Calculated properties

formula	space group	case	method	remark	defect formation energy [eV]
Ti₆PtNiSi₈	Pm	neutral Pt-on-Si antisite defect (site 4 of 8), 32-atom cell, from the pure elements	r²SCAN	-	-0.74
SrLaSi3	Cmcm	neutral Si interstitial, 30-atom cell, from the pure elements	BLYP	doubtful: it includes the strain energy of another functional's geometry	3.07